compound; space group; theory; mean electron mass [electron masses]
triclinic Li4Co3OF11; P1; r2SCAN+U; 36.00
monoclinic K2Li2SrF7; C2/m; r2SCAN meta-GGA; 29.00
triclinic C16H11N3O2; P-1; r2SCAN+rVV10; 14.00
monoclinic Cu2CoF9; C2/m; r2SCAN+U; 1.90
monoclinic Li2TiVO4; P2/m; r2SCAN+U; 1.60
triclinic Ca2Mn2O7; P-1; r2SCAN+U; 11.00
monoclinic RbScAs2O7; P21/c; r2SCAN meta-GGA; 0.62
hexagonal RaGeTeO6; P-6c2; r2SCAN meta-GGA; 0.45
delafossite CuAlO2; R-3m; r2SCAN meta-GGA; 0.75
monoclinic Na2Sr3Cl8; C2/m; r2SCAN+rVV10; 0.46
NaP2; C2/m; r2SCAN meta-GGA; 0.42
K2PuSbS4; P2/m; r2SCAN+rVV10; 9.60
triclinic AgSbP2S6; P-1; r2SCAN+rVV10; 0.50
orthorhombic K2HBr; Pnma; r2SCAN+rVV10; 0.67
orthorhombic CsKAs2P; Fmmm; r2SCAN+rVV10; 0.61
trigonal GdYAg2O4; P-3m1; r2SCAN meta-GGA; 0.65
rhombohedral Au3SbS3; R3c; r2SCAN meta-GGA; 0.42
monoclinic LaCdB5O10; P21/c; r2SCAN meta-GGA; 6.10
monoclinic C7H7N3O2; Pc; r2SCAN+rVV10; 2.90
BaMnO3; P63cm; r2SCAN+U; 3.80
monoclinic CsRh2F7; C2/c; r2SCAN meta-GGA; 4.10
Pb2ReO5; P2/c; r2SCAN meta-GGA; 2.40
CuFeCl5; P-1; r2SCAN+U+rVV10; 1.70
monoclinic C5H8CuO5; P21/c; r2SCAN+rVV10; 19.00